Compound	System	Theory	Remark	Result
ZrSSe/SnS<sub>2</sub> heterobilayer (ZrSSe on top, ordered S-Zr-Se from the bottom) under interlayer sliding from AbC AbC to AbC BcA stacking	bottom-up stacking notation, uppercase anions, strained into a commensurate 1×1 cell	rev-vdW-DF2	not checked against measurements	lattice const. 3.694 Å; change in the electrostatic potential jump, upper minus lower vacuum 14.9 mV; half the magnitude of the change in 2D out-of-plane polarization on switching 0.066 pC/m
a parallel bilayer of WSi2N4 sliding from AbBcBbA BcCaCcB to AbBcBbA CaAbAaC stacking	at +2% biaxial strain, sites lettered from the bottom, anions in capitals	LDA	not checked against measurements	lattice constant set equal to that of the correspondingly strained monolayer 2.943 Å; change in the electrostatic potential jump, upper minus lower vacuum -365.2 mV; half the magnitude of the change in 2D out-of-plane polarization on switching 1.617 pC/m; barrier height along the sliding path 12.42 meV per unit cell; sliding energy barrier per unit area 1.656 meV Å⁻²; peak shear stress between the layers 490 MPa